Simulation summary

[r2SCAN+rVV10] orthorhombic Y₂Se₂S (Immm), at 600 kelvin: κph = 3.9 W/(m K), isotopically pure lattice thermal conductivity = 3.9 W/(m K), lattice thermal conductivity at a grain size of 100 nm = 2.9 W/(m K), lattice thermal diffusivity αL = 2.6 mm²/s, ρc_v = 1.49 MJ/(m³ K), Cv-weighted anharmonic phonon linewidth as % of frequency = 2.9
[r2SCAN+rVV10] tetragonal Rb₂CdCl₂F₂ (I4/mmm), at 300 kelvin: κph = 2.0 W/(m K), isotopically pure lattice thermal conductivity = 2.0 W/(m K), lattice thermal conductivity at a grain size of 100 nm = 1.5 W/(m K), lattice thermal diffusivity αL = 1.2 mm²/s, ρc_v = 1.70 MJ/(m³ K), Cv-weighted anharmonic phonon linewidth as % of frequency = 6.1
[r2SCAN+U] orthorhombic vanadium oxide VO₂ (Pnma), at 600 kelvin: κph = 4.5 W/(m K), isotopically pure lattice thermal conductivity = 4.5 W/(m K), lattice thermal conductivity at a grain size of 100 nm = 3.7 W/(m K), lattice thermal diffusivity αL = 1.8 mm²/s, ρc_v = 2.47 MJ/(m³ K), Cv-weighted anharmonic phonon linewidth as % of frequency = 3.9
[r²SCAN] Sr2ScAlO5 (Cmc21), at 300 K: κph = 4.9 W/(m K), isotopically pure lattice thermal conductivity = 5.0 W/(m K), lattice thermal conductivity at a grain size of 100 nm = 3.7 W/(m K), lattice thermal diffusivity αL = 2.1 mm²/s, ρc_v = 2.39 MJ/(m³ K), Cv-weighted anharmonic phonon linewidth as % of frequency = 2.0
[r²SCAN] orthorhombic BaSrSn intermetallic (Pnma), at 300 kelvin: κph = 1.0 W/(m K), isotopically pure lattice thermal conductivity = 1.1 W/(m K), lattice thermal conductivity at a grain size of 100 nm = 0.83 W/(m K), lattice thermal diffusivity αL = 1.1 mm²/s, ρc_v = 0.98 MJ/(m³ K), Cv-weighted anharmonic phonon linewidth as % of frequency = 1.8
[r2SCAN+rVV10] monoclinic potassium calcium zirconium selenide K₂CaZrSe₄ (P2/m), at 600 kelvin: a-axis phonon thermal conductivity κph = 1.5 W/(m K), b-axis lattice thermal conductivity = 1.9 W/(m K), lattice thermal conductivity along the c axis = 1.1 W/(m K)
[r2SCAN+rVV10] cubic tin selenide SnSe₂ (Fd-3m), at 600 kelvin: κph = 2.0 W/(m K), isotopically pure lattice thermal conductivity = 2.1 W/(m K), lattice thermal conductivity at a grain size of 100 nm = 1.5 W/(m K), lattice thermal diffusivity αL = 1.3 mm²/s, ρc_v = 1.54 MJ/(m³ K), Cv-weighted anharmonic phonon linewidth as % of frequency = 3.4
[r²SCAN] monoclinic CuSi₂P₃ (Cc), at 600 kelvin: a-axis phonon thermal conductivity κph = 11 W/(m K), b-axis lattice thermal conductivity = 10 W/(m K), lattice thermal conductivity along the c axis = 11 W/(m K)
[r²SCAN] monoclinic lutetium hafnium oxide Lu₂Hf₂O₇ (C2/m), at 300 kelvin: κph = 4.3 W/(m K), isotopically pure lattice thermal conductivity = 4.3 W/(m K), lattice thermal conductivity at a grain size of 100 nm = 3.1 W/(m K), lattice thermal diffusivity αL = 2.1 mm²/s, ρc_v = 2.10 MJ/(m³ K), Cv-weighted anharmonic phonon linewidth as % of frequency = 4.1
[r²SCAN] rhombohedral CuGePS (R3m), at 300 kelvin: a-axis phonon thermal conductivity κph = 20 W/(m K), b-axis lattice thermal conductivity = 20 W/(m K), lattice thermal conductivity along the c axis = 17 W/(m K)
[r2SCAN+rVV10] monoclinic GeSiSe₃ (C2/m), at 300 kelvin: κph = 4.7 W/(m K), isotopically pure lattice thermal conductivity = 4.9 W/(m K), lattice thermal conductivity at a grain size of 100 nm = 3.5 W/(m K), lattice thermal diffusivity αL = 3.1 mm²/s, ρc_v = 1.51 MJ/(m³ K), Cv-weighted anharmonic phonon linewidth as % of frequency = 1.1
[r²SCAN] CuMgRhO4 (Imma), at 600 K: κph = 9.3 W/(m K), isotopically pure lattice thermal conductivity = 9.3 W/(m K), lattice thermal conductivity at a grain size of 100 nm = 5.7 W/(m K), lattice thermal diffusivity αL = 2.6 mm²/s, ρc_v = 3.59 MJ/(m³ K), Cv-weighted anharmonic phonon linewidth as % of frequency = 2.8